Simulation summary

| crystal | system | functional | remark | result |
|---|---|---|---|---|
| antipolar Pbca phase of HfO2 with 6.25% of the cations replaced by Y, another 6.25% by Gd and 3.12% of the O atoms removed for charge compensation | stress-free, Hf28Y2Gd2O62 SQS supercell, one configuration | HSE06 on r2SCAN+rVV10 geometries | not checked against measurements; 4f levels left out | HOMO energy relative to the polar Pca2_1 phase, anion-aligned -0.05 eV; CBM position referenced to the CBM of the polar Pca21 phase, using anion alignment 0.31 eV |
| second intermediate of Ge–Si bond scission in Ge(OH)3–SiH3 (SiGe cluster model) by OH⁻ plus N(CH3)4⁺ in aqueous solution | 3 further explicit waters, etchant at 1 mol/L, its parts already together, associative path; at this point: with the bond broken and a new group on the center | ωB97M-V/SMD//B3LYP-D4 | - | intrinsic atomic orbital (IAO) charge on the Ge center 1.77 e; leaving Si atom charge (IAO) -0.27 e |